DFT results

ScInTe$_{2}$(0001) slab (P$\bar{3}$m1), differently terminated; r2SCAN+rVV10; surface energy per unit area: 0.44 J m⁻²
K$_{2}$Pd$_{6}$Sb(1 1 0) slab (C2/m); r2SCAN meta-GGA; surface energy per unit area: 0.68 J m⁻²